First-principles data

According to CCSD(T)//ωB97X-D3(BJ), the gas-phase dissociative electron attachment e⁻ + GeMe3(OSiH3) → GeMe2(OSiH3)⁻ + CH3 (remark: not checked against measurements) has a thermodynamic threshold energy at 0 K of 1.62 eV.
At the PBE0-D3(BJ)//ωB97X-D3(BJ) level, the gas-phase ion-pair formation e⁻ + HfI(NMe2) → HfI⁻ + NMe2⁺ (rearranged) + e⁻ (remark: not checked against measurements) shows a thermodynamic threshold energy at 0 K of 9.09 eV.
According to CCSD(T)//ωB97X-D3(BJ), the gas-phase dissociative electron attachment e⁻ + Htriaz → CH3CHNNNHCH(CH3)2 + CH3⁻ (parent molecule: 1,3-diisopropyltriazene) (remark: not checked against measurements) has a thermodynamic threshold energy at 0 K of 2.97 eV.
According to CCSD(T)//ωB97X-D3(BJ), the gas-phase dissociative electron attachment e⁻ + AlMe2(OCH2CF3) → AlMe2 + OCH2CF3⁻ (remark: not checked against measurements) has a thermodynamic threshold energy at 0 K of 2.76 eV.
According to CCSD(T)//ωB97X-D3(BJ), the gas-phase dissociative electron attachment e⁻ + W(OMe)3 → W(OMe)2 + OCH3⁻ (remark: not checked against measurements; a ground state's spin is unsure) has a thermodynamic threshold energy at 0 K of 2.10 eV.
According to CCSD(T)//ωB97X-D3(BJ), the gas-phase dissociative electron attachment e⁻ + SnH(NMe2)2 → SnH(NMe2) + NMe2⁻ (remark: not checked against measurements) has a thermodynamic threshold energy at 0 K of 0.49 eV.
At the CCSD(T)//ωB97X-D3(BJ) level, the gas-phase ion-pair formation e⁻ + SnMe3(GeH3) → SnMe3⁺ + GeH3⁻ + e⁻ (remark: not checked against measurements) shows a thermodynamic threshold energy at 0 K of 7.58 eV.
At the ωB97M-V//ωB97X-D3(BJ) level, the gas-phase ion-pair formation e⁻ + Ge(hmds)(OH) → Ge(OH)⁺ + hmds⁻ + e⁻ (hmds: bis(trimethylsilyl)amido) (remark: not checked against measurements) shows a thermodynamic threshold energy at 0 K of 8.08 eV.
According to r2SCAN-D4//ωB97X-D3(BJ), the gas-phase dissociative ionization e⁻ + Zr(OMe)3(OSiMe3) → Zr(OMe)2(OSiMe3)⁺ (rearranged) + OCH3 + 2 e⁻ (remark: not checked against measurements) has a thermodynamic threshold energy at 0 K of 10.29 eV.
According to r2SCAN-D4//ωB97X-D3(BJ), the gas-phase dissociative electron attachment e⁻ + MgPh2 → MgPh + Ph⁻ (remark: not checked against measurements) has a thermodynamic threshold energy at 0 K of 1.90 eV.
At the PBE0-D3(BJ)//ωB97X-D3(BJ) level, the gas-phase dissociative ionization e⁻ + Co(EtCp)(OH) → Co(EtCp)⁺ + OH + 2 e⁻ (remark: not checked against measurements) shows a thermodynamic threshold energy at 0 K of 10.60 eV.
According to B2GP-PLYP-D3(BJ)//ωB97X-D3(BJ), the gas-phase ion-pair formation e⁻ + IrCp(CO)(thf) → IrCp(thf)⁻ (as loosely held pieces) + CO⁺ + e⁻ (thf: tetrahydrofuran) (remark: not checked against measurements; a ground state's spin is unsure) has a thermodynamic threshold energy at 0 K of 17.03 eV.